Calculated properties

DFT-r2SCAN predicts that Na5Al(PO4)2F2 (space group P-3) has a minimum P–O interatomic distance of 1.52 Å, a minimum Al–F interatomic distance of 1.83 Å, a minimum Na–O interatomic distance of 2.28 Å and a minimum Na–F interatomic distance of 2.32 Å.